Calculated properties

Task: estimate the optB88-vdW//rev-vdW-DF2 result for the reaction Mo(acac)3(g) + 9 H2O(g) → Mo(s) + 15 CO(g) + 39/2 H2(g) (acac: acetylacetonate) (remark: this method missed its lab check, putting depositions too far uphill).
Answer: reaction energy from total electronic energies 24.63 eV, ΔG at 200 °C with each gas at 1 bar 4.11 eV, ΔG at 300 °C with each gas at 1 bar 0.79 eV and ΔG at 400 °C with each gas at 1 bar -2.56 eV